Calculated properties

orthorhombic Fe₂RhRuSr₂Si₄ (C222)
functional: PBEsol
density of electronic states g(E) within roughly 0.2 eV on either side of the Fermi level: 0.635 states/eV per atom
G_VRH: 66.87 GPa
E_Hill: 161.1 GPa
VRH Poisson's ratio: 0.205
polycrystalline longitudinal sound velocity: 5.517 km s⁻¹
transverse wave speed cT in a polycrystalline solid: 3.361 km s⁻¹

trigonal SnNbS₂Se₂ (P3̄m1), -1.2% (0001) biaxial strain
functional: r2SCAN+D3(BJ)
density of electronic states g(E) within roughly 0.2 eV on either side of the Fermi level: 0.342 states/eV per atom
energy relative to the unstrained structure: 3.423 meV/atom
mean in-plane stress (negative in compression): -2.083 GPa